DFT results

| Crystal | Case | Theory | Remark | ICOHP_avg,before of retained Si–Co back bonds for surface Si that ends up bonded to 1 added H [eV] | Mean ICOHP of the intact Si–Co back bonds after modification, for surface Si bonded to 1 added H [eV] |
|---|---|---|---|---|---|
| initially bare CoSi2(111), ending in a Si-Co-Si trilayer, after adsorbing 8.2 H per nm² | surface area of 1.10 nm² per cell | r²SCAN+rVV10 | from a provisional projection | -2.43 | -2.35 |